Ta4CoCu3Al4 (Amm2, No. 38), at 20 GPa | DFT (PBEsol) | density of states within about 0.4 eV of the Fermi level: 0.686 states/eV per atom
Zr7Cr6 (R-3m) | vdW-DF2 | density of states within about 0.4 eV of the Fermi level: 1.208 states/eV per atom
Sr3NbFe2O9 (P-3m1, No. 164) | DFT (PBEsol) | density of states within about 0.4 eV of the Fermi level: 0.243 states/eV per atom | spin polarisation near the Fermi level: -36.62 % | shear modulus (Hill average): 93.20 GPa | Young's modulus (Hill average): 231.6 GPa | elastic constant C11: 278.8 GPa | elastic constant C12: 89.57 GPa
In4NP2Sb (P3m1), P3m1 order with 30% unlike pairs | MS-PBEl | density of states within about 0.4 eV of the Fermi level: 0.114 states/eV per atom
Ti6C3N2 (C2/m, No. 12), -3% biaxial strain in the (010) plane | hybrid DFT (HSE06) | density of states within about 0.4 eV of the Fermi level: 0.259 states/eV per atom
Co4Au (I4/m, No. 87), spins ferromagnetic | DFT-LDA | density of states within about 0.4 eV of the Fermi level: 1.056 states/eV per atom | spin polarisation near the Fermi level: -62.10 % | largest spin moment on one atom: 1.597 μB
Mg6SiGe3 (Imma, No. 74) | TASK | density of states within about 0.4 eV of the Fermi level: 0.241 states/eV per atom
MnNi5Zn6 (Immm, No. 71) | DFT (PBEsol) | density of states within about 0.4 eV of the Fermi level: 0.441 states/eV per atom | spin polarisation near the Fermi level: -21.83 % | shear modulus (Hill average): 62.83 GPa | Young's modulus (Hill average): 166.7 GPa | largest spin moment on one atom: 3.211 μB | Poisson's ratio (Hill average): 0.327
HfZr2Ru4Ge2Si2 (Immm) | r²SCAN+D3(BJ) | density of states within about 0.4 eV of the Fermi level: 0.563 states/eV per atom
InSnBi (P-43m, No. 215), on the lattice of AuSnBi | r²SCAN+rVV10 (remark: doubtful) | density of states within about 0.4 eV of the Fermi level: 0.487 states/eV per atom
Ni4Sn3Sb (C2/c, No. 15) | DFT (PBEsol) | density of states within about 0.4 eV of the Fermi level: 0.469 states/eV per atom | energy relative to the Pmm2 order: -1.298 meV/atom
VCo6Ge6 (P6/mmm, No. 191) | DFT (PBEsol) | density of states within about 0.4 eV of the Fermi level: 0.849 states/eV per atom | spin polarisation near the Fermi level: 4.43 % | largest spin moment on one atom: 0.789 μB
CoAuAgIn (I-4m2, No. 119) | DFT-LDA | density of states within about 0.4 eV of the Fermi level: 0.825 states/eV per atom | largest spin moment on one atom: 1.067 μB
Fe5CoPt6 (Immm, No. 71) | DFT (r2SCAN) | density of states within about 0.4 eV of the Fermi level: 0.559 states/eV per atom | spin polarisation near the Fermi level: -48.60 % | largest spin moment on one atom: 3.369 μB
OsGaO4 (P2_1/c, No. 14) | LAK | density of states within about 0.4 eV of the Fermi level: 0.492 states/eV per atom
TiCo6Pt5 (Cmmm, No. 65), on the lattice of TiCo6Al5 | DFT (PBEsol) | density of states within about 0.4 eV of the Fermi level: 1.444 states/eV per atom | spin polarisation near the Fermi level: -52.18 % | largest spin moment on one atom: 1.447 μB